Computed values

Formula	Symmetry	Functional	Remark	Bulk over shear modulus	Longitudinal sound speed [km/s]	Transverse sound speed [km/s]	Mean sound speed [km/s]	Debye temperature [K]	Minimum lattice thermal conductivity [W/(m K)]
Sc4MgO	C2/c	r2SCAN	metallic, and in good metals electrons carry most of the heat	1.94	6.06	3.35	3.73	410	0.97
Sr2ScTaS6	P21/c	r2SCAN	-	1.90	5.45	3.03	3.37	355	0.80
CaIrAuGa2	P4/nmm	r2SCAN	metallic, and in good metals electrons carry most of the heat	6.25	3.63	1.32	1.50	166	0.48
CsSnBO3	P2_13	r2SCAN	-	3.56	2.84	1.28	1.45	156	0.39
La2Mg4FeCu	Amm2	r2SCAN	metallic, and in good metals electrons carry most of the heat	1.88	4.24	2.37	2.63	274	0.61
Ba4InSbO8	Cmmm	r2SCAN	-	2.03	5.16	2.81	3.14	366	0.92
Hf2NbGe6	C222	r2SCAN	metallic, and in good metals electrons carry most of the heat	1.30	5.36	3.30	3.64	421	1.0
Y3Rh2Ga	P4/mmm	r2SCAN	metallic, and in good metals electrons carry most of the heat	2.84	4.44	2.17	2.44	264	0.64